First-principles data

## SrAgScF₆ (space group P3̄1c, #163)
r²SCAN results
mean Bader charge (Ag): 0.78 e
mean Bader charge (Sr): 1.75 e
mean Bader charge (Sc): 2.25 e
mean Bader charge (F): -0.80 e

## Mg₃Pt₃In (space group R3̄m, #166)
r²SCAN results
mean Bader basin volume (Mg): 6.0 Å³
mean Bader basin volume (Pt): 30.0 Å³
mean Bader basin volume (In): 18.8 Å³